## CoGa3Zr2 (space group P63/mmc, #194), (10-10) slab, 13.5 Å thin film
EV93 results
density of states within about 0.2 eV of the Fermi level: 0.969 states/eV per atom

## Au8Pt (space group I4/mmm, #139)
GGA-PBEsol results
density of states within about 0.2 eV of the Fermi level: 0.302 states/eV per atom
shear modulus (Hill average): 29.05 GPa
Young's modulus (Hill average): 82.84 GPa
elastic constant C11: 228.9 GPa
elastic constant C12: 152.2 GPa
elastic constant C13: 175.6 GPa